Calculated properties

Task: estimate the HSE06 hybrid DFT result for BeCu2SiTe4 [No. 31].
Answer: calculated smallest direct band-gap energy E_g,dir 1.23 eV, calculated electronic band gap E_g with SOC included 0.80 eV, D_calc 5.55 g/cm³ and energy relative to competing phases 8 meV/atom

Task: estimate the HSE06 hybrid DFT result for Cd4Mg3S7 [No. 173].
Answer: calculated smallest direct band-gap energy E_g,dir 3.13 eV and calculated electronic band gap E_g with SOC included 3.10 eV